DFT results

Q: What does r²SCAN give for delta-WN (space group P-6m2) (+1.6% uniaxial strain along [1-100])?
A: The density of states within about 0.2 eV of the Fermi level is 0.495 states/eV per atom, the mean Fermi velocity is 7.239 10⁵ m/s, the energy relative to the unstrained cell is 4.077 meV/atom and the uniaxial stress, positive in tension is 8.413 GPa.

Q: What does GGA-PBEsol give for a sheet of NbO2?
A: The density of states within about 0.2 eV of the Fermi level is 0.750 states/eV per atom.

Q: What does r²SCAN give for Ca2MgPbGe2 (space group P-4m2) (-2.4% biaxial strain in the (110) plane) (remark: doubtful)?
A: The density of states within about 0.2 eV of the Fermi level is 0.175 states/eV per atom.

Task: estimate the GGA-PBE result for Ru3SiGe4 (space group P3m1).
Answer: density of states within about 0.2 eV of the Fermi level 0.729 states/eV per atom